Calculated properties

ordered Bi$_{2}$Se$_{1.5}$STe$_{0.5}$ (Cm, no. 8) by PBE+D3 -> formation energy referenced to the C2/m phases of Bi$_{4}$Se$_{5}$Te and Bi$_{4}$S$_{5}$Te 3.374 meV atom⁻¹